{"formula": "bare (-111)-oriented monoclinic HfO2 surface", "case": "one impact of a neutral 50 eV Xe atom, incident normal to the surface, aimed at a point 0.1 Å from the highest Hf atom, on a line 1.69 Å from O at the top and 0.10 Å from Hf 0.9 Å under the top, slab at 0 K, depths below the host's highest atom, with negative values above it", "xc": "r2SCAN molecular dynamics", "remark": "one trajectory, not a mean", "change in potential energy ΔU at t = 460.1 fs [eV]": 16.65}
{"formula": "restructured form of amorphous Al2O3 with F", "case": "one impact of a neutral 50 eV Ar atom, normal incidence (polar angle 0°), impact parameter 0.1 Å to the highest atom (F), 0.07 Å to F 1.3 Å above the top and 0.98 Å to Al at the top, slab temperature 0 K, depths below the host's topmost atom, negative above", "xc": "r2SCAN molecular dynamics", "remark": "one trajectory, not a mean; a learned potential made the glass", "change in potential energy ΔU at t = 0.8 fs [eV]": -0.01, "change in potential energy ΔU at t = 5 fs [eV]": 0.14, "change in potential energy ΔU at t = 9.2 fs [eV]": 2.15, "change in potential energy ΔU at t = 14.3 fs [eV]": 15.74, "change in potential energy ΔU at t = 16.2 fs [eV]": 19.44, "change in potential energy ΔU at t = 22.5 fs [eV]": 8.51}
{"formula": "reconstructed amorphous SiO2 with free OH, plus 2.8 HCl per nm²", "case": "recoil ejection of H2O from the surface, E_recoil = 1.018 eV applied to H2O as a whole along the outward surface normal, no covalent bond to the surface, O 0.83 Å below the topmost atom, 1.45 nm² surface cell, 0 K, one trajectory", "xc": "r2SCAN molecular dynamics", "remark": "may be off, as the trajectory didn't conserve energy well; a learned potential made the glass", "change in potential energy ΔU at t = 133.3 fs [eV]": 0.66, "change in potential energy ΔU at t = 158.8 fs [eV]": 0.73}
{"formula": "Si(111) with one H on every top Si atom and 6.9 per nm² of further H added", "case": "recoil ejection of H from the surface, one trajectory with 4.243 eV imparted along the outward normal to the topmost atom, H, held to the surface by 1 H-Si bond, 1.15 nm² surface cell at 0 K", "xc": "r2SCAN molecular dynamics", "change in potential energy ΔU at t = 1.94 fs [eV]": 0.63, "change in potential energy ΔU at t = 4.16 fs [eV]": 1.84, "change in potential energy ΔU at t = 7.02 fs [eV]": 2.88, "change in potential energy ΔU at t = 11.61 fs [eV]": 3.44, "change in potential energy ΔU at t = 20.76 fs [eV]": 3.80}